Simulation summary

crystal & space group & functional & result \\
\hline
K2Zn3Te4 & P42/nnm & r²SCAN+rVV10 & computed direct band gap 1.74 eV \\
Rb2AgAuTe2 & P2/m & hybrid DFT (HSE06) & computed direct band gap 1.83 eV \\
beta-molybdenum disilicide & P6_422, #181 & DFT (r2SCAN) & computed direct band gap 0.70 eV \\
Cs2LaBiTe4 & R-3m & HSE06+D3 & computed direct band gap 1.72 eV; density 5.92 g/cm³ \\